Calculated properties

harmonic transition-state theory on optB88-vdW//rev-vdW-DF2 gives the reaction Ru(Me-amd)* → Ru(CH3NC(CH3)NCH2)* + H* on Ru(0001) (Me-amd: N,N'-dimethylacetamidinate) (remark: the same calculation in rev-vdW-DF2 missed its lab check on barriers) a log10 of the forward rate constant in s⁻¹ (200 °C) of 9.2, a log10 of the forward rate constant in s⁻¹ (300 °C) of 9.7, a log10 of the forward rate constant in s⁻¹ (400 °C) of 10.1 and a log10 of the backward rate constant in s⁻¹ (300 °C, per site at unit coverages) of 5.3.